Calculated properties

[LC-ωPBE-D3(BJ)/SMD//B3LYP-D4] HF2⁻-induced splitting of the Si–N bond of the water-solvated silicon nitride cluster Si(NH2)2F-NHSiH3, 3 further explicit waters, etchant at 1 mol/L, an alternative to the lowest path found, associative path (remark: this method missed its lab check; ωB97M-V's Si-N barriers are far below those from measured etch rates): Δ‡G at 25 °C (greatest increase from the reactants or any preceding local minimum) = 66.2 kJ mol⁻¹
[PBE0-D3(BJ)/SMD//B3LYP-D4] the aqueous oxidation of the Ge-H bond of GeF3-H by H2O2, 3 further explicit waters, etchant at 1 mol/L, multistep oxidation (remark: this method missed its lab check; ωB97M-V's barriers for Ge and SiGe are far above those from measured etch rates): Δ‡G at 25 °C (greatest increase from the reactants or any preceding local minimum) = 100.5 kJ mol⁻¹, decadic logarithm of the Eyring–Polanyi rate per bond in s⁻¹ at 25 °C with etchant at 1 mol dm⁻³ = -4.8